Computed values

RPBE on r²SCAN+rVV10 geometries run on shorted metal-ferroelectric-metal structure of Pca2_1 Hf0.5Zr0.5O2(001) with Ta-terminated TaN(111) as top and bottom electrodes, thickness: 6 cation planes, alloy: ordered, electrodes: TaN (B1) strained to the film, model: abrupt single-domain, P reference: cubic fluorite (remark: the same calculation in r2SCAN+rVV10 missed its lab check; the film is so thin that its interfaces distort its middle; an electrode reconstructed; includes any change in the interface's bonding) finished: ΔΦB for electrons (P away from electrode − P toward electrode) = -0.55 eV
transition-state theory on RPBE with r²SCAN+rVV10's prefactor run on a single Au adatom at a B step (with a triangular microfacet) of Au(111) (remark: the same calculation in r2SCAN+rVV10 missed its lab check on barriers) finished: per-path rate constant for interlayer hopping down the step at 25 °C = 3.5e+08 s⁻¹, per-path rate constant for interlayer hopping down the step at 100 °C = 1.9e+09 s⁻¹, per-path rate constant for interlayer hopping down the step at 250 °C = 1.3e+10 s⁻¹, per-path rate constant for interlayer hopping down the step at 400 °C = 3.7e+10 s⁻¹
ωB97M-V//ωB97X-D3(BJ) run on gas-phase dissociation CuCp(NH3)⁻ → CuCp⁻ + NH3 (remark: not checked against measurements; a structure keeps a stray imaginary mode; more diffuse functions might bind the anion more) finished: reaction energy for dissociation at 0 K = 0.70 eV
harmonic transition-state theory on r²SCAN+rVV10//rev-vdW-DF2 run on the reaction SiBrI* → SiI* + Br* on Si-terminated hexagonal MoSi2(10-11) (remark: the same calculation in rev-vdW-DF2 missed its lab check on barriers; the surface itself rearranges) finished: log10 of the forward rate coefficient in s⁻¹ at 200 °C = 9.5, log10 of the forward rate coefficient in s⁻¹ at 300 °C = 9.9, log10 of the forward rate coefficient in s⁻¹ at 400 °C = 10.3, log10 of the backward rate constant in site⁻¹ s⁻¹ at 300 °C and unit coverages = 4.8
RPA@PBEsol//r²SCAN+rVV10 run on AlMe3 adsorbed on Ge(100)-(2×1), with one OH and one H on each dimer, and every OH on the same side of the row, molecular adsorption, coverage 0.78 nm⁻² (remark: not checked against measurements; counts from the monomer, though the vapour can be largely dimers; at best metastable, as a reacted form is lower in r2SCAN+rVV10) finished: ΔE_ads (negative means binding) = -1.33 eV
r²SCAN + a Boltzmann size-effect model run on CdAu3 (space group Pm-3m), (001)-oriented single crystal, current in the (001) plane at 90° to [100], completely diffuse boundary scattering at the surfaces (remark: not checked against measurements; its bulk resistivity comes from a calculation that missed its lab check) finished: ρ_film (5 nm, 295 K) = 13.7 μΩ·cm, ρ_film (10 nm, 295 K) = 10.2 μΩ·cm, ρ_film (20 nm, 295 K) = 8.18 μΩ·cm
r²SCAN+rVV10 run on bare RuAl(110) surface, surface Ru atom (bonded to 6 Al and 4 Ru, and to O of the adsorbate; level with the adsorbate-free surface's top heavy atom) beside reacted SiMe3(OMe) (split into C3H9OSi (on Al and Ru) and CH3 (on Al and Ru)), adsorption density 1.00 nm⁻² (remark: other products may be lower) finished: length of the shortest ruthenium–aluminum bond = 2.53 angstrom, longest Ru-Al bond distance = 2.65 angstrom, d_min(Ru–Ru) = 2.92 angstrom, longest Ru–Ru bond length = 2.96 angstrom, bond length between surface Ru and adsorbate O = 2.33 angstrom
transition-state theory on HSE06-D3(BJ)//r²SCAN+rVV10 run on amorphous SiO2 with 4.1 OH/nm², reaction O-H* + RuO4 → O-RuO3(OH)* at a full inhibitor layer of butyl(dimethylamino)dimethylsilane (bound by SiMe2(nBu)(NMe2) + H* → SiC6H15* + C2H7N; 2.1 per nm²), supercell area 1.45 nm², p_gas = 10 Pa (remark: not checked against measurements; one patch of a glass that a learned potential made; the slab has a lower form; with estimated vibrations) finished: log10 of the rate constant from the adsorbed state in s⁻¹ at 250 °C = -4.3
HSE06 on r²SCAN geometries run on amorphous In-Ga-Zn oxide (In:Ga:Zn = 1:3:6), Zn atom (bonded to 5 O; 3.06 Å from the defect) at an O vacancy holding one H (charge +1; as H on metal; the missing O was bonded to 2 Ga and 2 Zn; nearest metals Ga at 1.8 Å, Ga at 2.3 Å, Zn at 2.3 Å, Zn at 2.5 Å and Zn at 3.2 Å) (remark: such values missed their lab check; a learned potential made the glass) finished: QCC C_Q for Zn-67 = 22.1 MHz
DD-RSH-CAM run on Al3YN4 (space group Cm), point defect Ge(Y), chemically ordered alloy finished: shortest Ge–N bond length, q = +1 = 1.84 angstrom, germanium displacement from the lattice site in the +1 charge state = 0.04 angstrom
PBEsol on HSE06 geometries run on ordered Hf0.5Zr0.5O2 (space group Pc), point defect Ga(Hf), polar orthorhombic phase, Hf and Zr in alternate (001) planes, charge -2, spin 1/2, about C1 symmetry, nucleus: Zr with 7 O at 2.01 to 2.29 Å, 3.46 Å from the atom with the most spin (remark: this charge is never the stable one; the isotropic part is numerically unsure by about 3 MHz; the isotropic part lacks core polarization) finished: a_iso(⁹¹Zr) = -5.26 MHz
r2SCAN run on 3C-SiC:N (F-43m, [N] = 3.0×10²¹ cm⁻³, 6.25% of C sites), neutral dopants arranged periodically, fixed undoped r2SCAN cell, without spin-orbit interaction (remark: the same calculation in HSE06 missed its lab check) finished: optical effective mass m*_opt from rigidly filling the undoped host's conduction band with as many electrons = 0.413 m0, unscreened Drude plasma frequency of the pure host with equivalent rigid-band electron doping = 3.18 eV
PBEsol on HSE06 geometries run on beta-Si3N4 (space group P63/m), interstitial Ta, charge -2, spin 1/2, about C1 symmetry, nucleus: Si with 4 N at 1.83 to 1.93 Å, 2.85 Å from the atom with the most spin (remark: a lower, rearranged state exists) finished: N↑ − N↓ in the atom's Voronoi cell = 0.016 electrons
PBE0-D3(BJ)//ωB97X-D3(BJ) run on the gas-phase dissociation Ni(PF3) → Ni + PF3 (remark: not checked against measurements; the double hybrid and the other functionals disagree) finished: ΔE_diss(0 K) = 1.09 eV
rev-vdW-DF2//r²SCAN+rVV10 run on SiH4 adsorbed on AlN(0001), with NH2 on three in four of the top Al atoms and NH3 on the rest, coverage 1.00 per nm², intact (remark: not checked against measurements; the slab has an unscreened polarization field) finished: ΔE_ads (negative means binding) = -0.20 eV
HSE06 run on zinc-blende InP, point defect Ge(P), minimum-energy configuration at every charge state finished: change in charged-state formation energy at EF = VBM, q = -1, hydrostatic ΔV/V = -1.5% = 46 meV, change in charged-state formation energy at EF = VBM, q = -1, hydrostatic ΔV/V = +1.5% = -46 meV, change in defect formation energy at -2% biaxial strain in the (001) plane, most favorable orientation, charge state -1, Fermi level at the VBM = -19 meV, change in defect formation energy at +2% biaxial strain in the (001) plane, most favorable orientation, charge state -1, Fermi level at the VBM = -185 meV, change in defect formation energy at -1% strain under uniaxial stress along [110] for charge state -1, most favorable orientation, Fermi level at the VBM = -38 meV, change in defect formation energy at +1% strain under uniaxial stress along [110] for charge state -1, most favorable orientation, Fermi level at the VBM = -46 meV
HSE06 ΔSCF on r²SCAN+rVV10 geometries run on bare monoclinic ZrO2(-111), surface Zr atom (bonded to 6 O, and to N of the adsorbate; 0.9 Å below the adsorbate-free surface's top heavy atom; one of 2 alike) beside intact adsorbed HfCp(NMe2)3, coverage 0.75 per nm² (remark: its lab check passed, but had no case like this; less sure for a transition metal in a compound) finished: ΔBE(Zr 3d5/2) vs. the substrate peak = -0.31 eV
PBEsol run on wurtzite GaN doped with 16.7% Gd on the cation sites, (0001)-oriented film at +3% biaxial strain, single Ga40Gd8N48 special quasirandom structure (remark: the same calculation in r2SCAN+rVV10 missed its lab check) finished: ordinary component of the high-frequency dielectric tensor, E ⊥ c = 6.67, high-frequency dielectric constant parallel to the c axis = 6.68
r²SCAN+rVV10 run on bare Ru(0001), pentakis(dimethylamido)tantalum adsorbed on a full inhibitor layer of (dimethylamino)trimethylsilane (bound by SiMe3(NMe2) → SiC5H14N* + ½ H2; 1.9 per nm²), 1.57 nm² cell (remark: not checked against measurements) finished: molecular adsorption energy, E(surface + molecule) − E(surface) − E(molecule) = -0.64 eV
r²SCAN+rVV10 run on layered hexagonal phase of ZnO with a cadmium cation fraction of 25%, constrained to stay flat, zero stress, one Zn36Cd12O48 special quasirandom structure (SQS) finished: effective coordination of Zn atoms = 4.3, average bond distance of Zn to its bonded neighbors = 2.029 angstrom, effective coordination of Cd atoms = 4.8, average bond distance of Cd to its bonded neighbors = 2.223 angstrom, effective coordination of O atoms = 4.2, average bond distance of O to its bonded neighbors = 2.066 angstrom
r²SCAN+rVV10//rev-vdW-DF2 run on SiClI2* → SiI2* + Cl* on Co/Si-terminated CoSi2(110) (remark: the same calculation in rev-vdW-DF2 missed its lab check) finished: forward activation barrier from the adsorbed reactant = 0.51 eV
r²SCAN+rVV10 run on OSG (SiCOH) with one methyl group per Si atom (modeled as Si22C22O33H66), reaction Si-O + HBr → Si-Br + H-O of one molecule with one Si-O bond, at one 1.64 Å bond picked for a low transition state, with the attacked Si bonded to O at 1.62, O at 1.64, O at 1.65 and C at 1.84 Å, and the leaving O to 2 Si at an angle of 127° to the bond, in the product (remark: the glass is a bond-switching model) finished: net charge on the attacked Si by Bader partitioning = 3.02 e, atoms-in-molecules (AIM) net charge of the leaving oxygen = -1.47 e, Bader charge of the molecule-derived Br = -0.70 e, Bader effective charge of the H atom that undergoes transfer = 0.63 e
r²SCAN+rVV10 run on amorphous SiOC (9 at.% C, no H, modeled as Si42C10O64), one CO molecule, at rest in the lowest-energy site of one cell, centered 3.41 Å from the nearest atom of the pristine glass, shortest O–O contact 3.17 Å (remark: the glass is a bond-switching model; for the intact gas, which may also react with the glass) finished: highest harmonic frequency of the guest (host atoms fixed) = 2190 1/cm, ω_harm of the guest (2nd highest mode, fixed host) = 140 1/cm, 3rd highest harmonic frequency of the guest (host atoms fixed) = 120 1/cm, ω_harm of the guest (4th highest mode, fixed host) = 70 1/cm, ω_harm of the guest (5th highest mode, fixed host) = 50 1/cm
ωB97M-V/C-PCM//B3LYP-D4 run on Si-Si oxidation in the SiH2(OH)-Si(OH)3 silicon cluster model by H2O2(aq), 3 additional explicit water molecules, 1 M etchant, stepwise oxidation (remark: this method missed its lab check) finished: complexation free energy at 25 °C (reactant complex minus separated reactants) = 10.7 kJ mol⁻¹, Gibbs free energy of the intermediate (adduct) relative to the separated reactants at 25 °C = 82.3 kJ mol⁻¹, ΔG‡ of TS2 for Si–O formation with Si–Si cleavage, O–O cleavage and H transfer at 25 °C, measured from the separated reactants = 86.0 kJ mol⁻¹, ΔG of the product complex vs. separated reactants (25 °C) = -584.0 kJ mol⁻¹
HSE06 on r²SCAN geometries run on a-GaZnO (Ga:Zn = 5:1), O atom (neighbours Ga at 1.80 Å (which has 4 O), Ga at 1.83 Å (3 O); 2.72 Å from the defect) at an O vacancy holding one H (charge 0; as H on metal; the missing O was bonded to 3 Ga; nearest metals Ga at 1.7 Å, Ga at 1.9 Å, Ga at 2.1 Å, Ga at 3.4 Å and Ga at 3.5 Å) (remark: a learned potential made the glass; it may ionize in a larger cell; this form is never the stable one in HSE06) finished: s contribution to the local spin moment in the PAW sphere = 0.015 electrons, p-projected spin density integrated over the atomic PAW sphere = 0.072 electrons
r2SCAN run on TiSi (space group Pnma), free-standing 0.82 nm diameter [001] nanowire, 18 atoms per repeat, as Ti9Si9 (remark: magnetic here, unlike the bulk, perhaps spuriously; a lower magnetic state may have been missed) finished: largest local magnetic moment on any atom = 0.84 μ_B, minimum atomic magnetic moment m_min (negative when opposite to the largest moment) = -0.25 μ_B, sum of local magnetic moments per 18-atom cell = 0.54 μ_B
r²SCAN with semicore states run on amorphous oxide with a metal composition of In:Ga:Zn = 2:2:1, 28 In atoms, quenched structure 1, no defects (remark: such values missed their lab check, which had only other elements; a learned potential made the glass) finished: mean absolute ¹¹⁵In NQCC (C_Q) over all In nuclei = 218 MHz, mean absolute ¹¹⁵In C_Q of the 12 InO5 sites = 231 MHz, mean absolute ¹¹⁵In C_Q of the 15 InO6 sites = 202 MHz
PBE0-D3(BJ) run on the gas-phase reaction Si(nPr)Cl3 + H2O → SiCl3(OH) + C3H8 (remark: not checked against measurements; the barrier from the reactants' complex may be much higher) finished: enthalpy of activation, ΔH‡, at T = 298 K for a single step, with separated reactants as the zero of enthalpy = 178.8 kJ mol⁻¹, S(TS) − ΣS(separated reactants) at 298 K and 1 bar, one step = -157 J/(mol K)
dielectric-dependent r²SCAN hybrid on r²SCAN geometries run on AlP (space group F-43m), screw-oriented perfect dislocation, Burgers vector 1/2⟨110⟩, line along ⟨110⟩, core structure: shuffle set, in the middle of a six-membered ring, dipole array with cores 19 Å apart (remark: the same calculation in HSE06 missed its lab check) finished: energy of the highest occupied state above the bulk valence band maximum, for a bulk band gap of 2.58 eV = 0.27 eV, E_LUMO − E_VBM(bulk) (bulk Eg = 2.58 eV) = 2.47 eV
PBEsol ΔSCF on r²SCAN geometries run on β-Ga2O3 (space group C2/m), H(i)-v(Ga) pair, charge -2, on the Ga site with 4 O at 1.84 to 1.87 Å, the Ga site with 4 O at 1.84 to 1.87 Å and the Ga site with 4 O at 1.84 to 1.87 Å, atom: O with 3 Ga at 1.89 to 1.94 Å, 2.0 Å from the defect (remark: such values missed their lab check) finished: O 1s core-level shift relative to the same site in the perfect crystal = -1.75 eV, O 1s core-level shift with respect to the site-averaged pristine bulk value = -1.64 eV
r2SCAN run on amorphous oxide with a metal composition of In:Ga:Zn = 10:1:1, In atom (bonded to 5 O; to 6 O without the defect; 2.29 Å from the defect) at an O vacancy (charge +2; the missing O was bonded to 4 In; nearest metals In at 2.3 Å, In at 2.4 Å, In at 2.4 Å, In at 2.8 Å and In at 3.4 Å) (remark: such values missed their lab check, which had only other elements; a learned potential made the glass) finished: C_Q(¹¹⁵In) = 291 MHz, EFG tensor asymmetry = 0.57
PBEsol ΔSCF on HSE06 geometries run on amorphous Hf0.5Zr0.5O2 on amorphous SiO2, O atom (bonded to 1 Si at 1.65 Å, 1 Zr at 2.25 Å and 1 Hf at 2.35 Å; 0.9 Å into the amorphous Hf0.5Zr0.5O2 from the interface) in a stack (remark: atoms' shifts narrowly missed their lab check; one small model of the interface) finished: O 1s binding energy shift relative to the average inside the amorphous Hf0.5Zr0.5O2 = 0.84 eV, initial-state O 1s core-level shift with respect to the average line position inside the a-Hf0.5Zr0.5O2 = 0.27 eV, total minus initial-state O 1s core-level shift (both relative to the mean line inside the amorphous Hf0.5Zr0.5O2) = 0.57 eV